DFT results

C₁₂H₁₂NaO₁₂Yb (C222₁, orthorhombic); r2SCAN+rVV10 shifted to the HSE06 gap; onset of direct absorption at 1 per μm: 3.88 eV; calculated onset above band gap: 0.32 eV; onset of direct absorption at 10 per μm: 6.72 eV; direct absorption at 589 nm: 0.00 per μm; efficiency of an ideal solar cell 0.5 μm thick by direct absorption: 0.1 %
Cs3NdPm2S6 (C2/m); r2SCAN+rVV10 shifted to the HSE06 gap (remark: 4f levels left out); onset of direct absorption at 1 per μm: 3.41 eV; calculated onset above band gap: 0.42 eV; onset of direct absorption at 10 per μm: 3.57 eV; direct absorption at 589 nm: 0.00 per μm; efficiency of an ideal solar cell 0.5 μm thick by direct absorption: 1.5 %
Cs₃AgMg₂Cl₈ (P3̄m1, trigonal); r2SCAN+rVV10 shifted to the HSE06 gap; onset of direct absorption at 1 per μm: 6.14 eV; calculated onset above band gap: 0.92 eV; onset of direct absorption at 10 per μm: 7.05 eV; direct absorption at 589 nm: 0.00 per μm; efficiency of an ideal solar cell 0.5 μm thick by direct absorption: 0.0 %
dehydroxylated pyrophyllite (Al₂Si₄O₁₁) (P1̄, triclinic); r2SCAN+rVV10 shifted to the HSE06 gap; onset of direct absorption at 1 per μm: 6.66 eV; calculated onset above band gap: 0.55 eV; onset of direct absorption at 10 per μm: 9.03 eV; direct absorption at 589 nm: 0.00 per μm; efficiency of an ideal solar cell 0.5 μm thick by direct absorption: 0.0 %
AcCr(PO₄)₂ (P3̄, trigonal); r2SCAN+U shifted to the HSE06 gap; onset of direct absorption at 1 per μm: 5.49 eV; calculated onset above band gap: 0.11 eV; onset of direct absorption at 10 per μm: 6.52 eV; direct absorption at 589 nm: 0.00 per μm; efficiency of an ideal solar cell 0.5 μm thick by direct absorption: 0.0 %
Ag(BF4)2 (C2/m); r2SCAN+rVV10 shifted to the HSE06 gap; onset of direct absorption at 1 per μm: 2.79 eV; calculated onset above band gap: 0.05 eV; onset of direct absorption at 10 per μm: 3.68 eV; direct absorption at 589 nm: 0.00 per μm; efficiency of an ideal solar cell 0.5 μm thick by direct absorption: 3.8 %
Na₂LiScF₆ (P2₁/c, monoclinic); r2SCAN shifted to the HSE06 gap; onset of direct absorption at 1 per μm: 9.72 eV; calculated onset above band gap: 0.01 eV; onset of direct absorption at 10 per μm: 9.76 eV; direct absorption at 589 nm: 0.00 per μm; efficiency of an ideal solar cell 0.5 μm thick by direct absorption: 0.0 %
SmCoB₅O₁₀ (P2₁/c, monoclinic); r2SCAN+U shifted to the HSE06 gap (remark: 4f levels left out); onset of direct absorption at 1 per μm: 5.85 eV; calculated onset above band gap: 0.83 eV; onset of direct absorption at 10 per μm: 7.77 eV; direct absorption at 589 nm: 0.00 per μm; efficiency of an ideal solar cell 0.5 μm thick by direct absorption: 0.0 %
In₃SeBr₇ (P3m1, trigonal); r2SCAN+rVV10 shifted to the HSE06 gap; onset of direct absorption at 1 per μm: 3.17 eV; calculated onset above band gap: 0.08 eV; onset of direct absorption at 10 per μm: 3.70 eV; direct absorption at 589 nm: 0.00 per μm; efficiency of an ideal solar cell 0.5 μm thick by direct absorption: 2.9 %
Li₅AtCl₄ (P3m1, trigonal); r2SCAN shifted to the HSE06 gap; onset of direct absorption at 1 per μm: 4.59 eV; calculated onset above band gap: 1.38 eV; onset of direct absorption at 10 per μm: 5.71 eV; direct absorption at 589 nm: 0.00 per μm; efficiency of an ideal solar cell 0.5 μm thick by direct absorption: 0.5 %
Ra₂MnF₆ (P3̄m1, trigonal); r2SCAN+U shifted to the HSE06 gap; onset of direct absorption at 1 per μm: 6.48 eV; calculated onset above band gap: 1.08 eV; onset of direct absorption at 10 per μm: 8.83 eV; direct absorption at 589 nm: 0.00 per μm; efficiency of an ideal solar cell 0.5 μm thick by direct absorption: 0.0 %
SrPu(BO₃)₂ (R3̄, rhombohedral); r2SCAN shifted to the HSE06 gap; onset of direct absorption at 1 per μm: 3.12 eV; calculated onset above band gap: 0.00 eV; onset of direct absorption at 10 per μm: 4.63 eV; direct absorption at 589 nm: 0.00 per μm; efficiency of an ideal solar cell 0.5 μm thick by direct absorption: 2.3 %
K₃NpO₄(OH)₂·2H₂O (P2₁/c, monoclinic); r2SCAN shifted to the HSE06 gap + spin-orbit coupling; onset of direct absorption at 1 per μm: 3.85 eV; calculated onset above band gap: 0.47 eV; onset of direct absorption at 10 per μm: 4.77 eV; direct absorption at 589 nm: 0.00 per μm; efficiency of an ideal solar cell 0.5 μm thick by direct absorption: 0.4 %
Fr₄MnSb₂Cl₁₂ (R3̄m, rhombohedral); r2SCAN+U+rVV10 shifted to the HSE06 gap; onset of direct absorption at 1 per μm: 3.75 eV; calculated onset above band gap: 0.37 eV; onset of direct absorption at 10 per μm: 4.09 eV; direct absorption at 589 nm: 0.00 per μm; efficiency of an ideal solar cell 0.5 μm thick by direct absorption: 0.5 %
K₂Ag₂SrCl₆ (C2/m, monoclinic); r2SCAN+rVV10 shifted to the HSE06 gap; onset of direct absorption at 1 per μm: 4.73 eV; calculated onset above band gap: 0.31 eV; onset of direct absorption at 10 per μm: 5.60 eV; direct absorption at 589 nm: 0.00 per μm; efficiency of an ideal solar cell 0.5 μm thick by direct absorption: 0.0 %
Rb₂Mg₃PaF₁₂ (R3̄m, rhombohedral); r2SCAN shifted to the HSE06 gap; onset of direct absorption at 1 per μm: 6.33 eV; calculated onset above band gap: 2.77 eV; onset of direct absorption at 10 per μm: 6.76 eV; direct absorption at 589 nm: 0.00 per μm; efficiency of an ideal solar cell 0.5 μm thick by direct absorption: 0.0 %